Computed values

## W2Ir9Pt (P4/mmm), neutral Pt vacancy, 48-atom cell, from the pure elements
hybrid DFT (HSE06) results
remark: doubtful: it includes the strain energy of another functional's geometry
defect formation energy: 1.9 eV

## Ti4IrCu (110) surface (P4/mmm, No. 123), 6.4 Å slab
DFT (r2SCAN) results
density of states within about 0.2 eV of the Fermi level: 1.196 states/eV per atom

## Y2CuGe6 (Amm2), (010) surface, 6.0 Å film
DFT (PBEsol) results
work function: 4.3 eV

## Ge2VF8 (C2/m, No. 12), neutral F vacancy defect (Va(F)) (next to 1 Ge and 1 V), 33-atom simulation cell
rVV10 results
mean outward shift of the defect site's first shell of neighbours: 0.297 Å
largest shift of a host atom: 1.585 Å

## Ti3Si5C8 (R3m, No. 160)
PET-MAD-S 1.6 (machine-learned potential) results
energy of formation: -0.3 eV/atom

## CaMgLaAg (110) surface (P4mm, No. 99), 10.6 Å slab
PET-MAD-S 1.6 (machine-learned potential) results
surface energy: 0.7 J/m2

## rhombohedral BaTiO3, Ti-site Cr (Cr(Ti)), Cr doping level: 11.1%
r2SCAN+rVV10 results
remark: doubtful: the run may have ended in a false, metastable or unconverged electronic or spin state
calculated widest gap near the Fermi level: 1.643 eV
calculated gap between filled and empty levels: 0.000 eV
expt.: BaTiO3 (P4mm): band gap 3.3 eV (n-type)

## LaAl4 (Immm, No. 71), La-site Hf (Hf(La)), substitution level 1/5
TM results
remark: doubtful: it includes the strain energy of another functional's geometry
substitution energy: 2.5 eV

## NbMo2ReS8 (Pmm2, No. 25), S-site P (P(S)) (next to 1 Mo and 2 Re), substitution level 1/16
r2SCAN+D3(BJ) results
substitution energy: 0.4 eV

## Co3PdNi6 (P2_1/m, No. 11), Pd-site Fe (Fe(Pd)), substitution level 1/4
MACE-MPA-0 (machine-learned potential) results
substitution energy: -0.3 eV

## HfTi3Se8 (P-3m1)
PET-OMAD-S (machine-learned potential) results
remark: doubtful: it includes the strain energy of another functional's geometry
energy of mixing from HfSe2 and TiSe2 in the P-3m1 structure: 13.50 meV/atom

## V11Ir (Immm), (001) surface, 18.7 Å film
DFT (r2SCAN) results
surface energy: 2.9 J/m2